Mo at the Ir(111)/N-terminated wurtzite AlN(000-1) coincidence interface, A = 0.77 nm² per solute, coincidence lattice of 4:3 surface meshes, azimuthal rotation 30°, AlN strained by 1% and 1%
functional: r2SCAN
remark: not checked against measurements; an idealized interface, with no sites tried inside the AlN; the fracture surfaces are metastable
free-surface segregation energy of a solute from a substitutional site in bulk Ir to the Ir fracture surface (negative if bound): -0.21 eV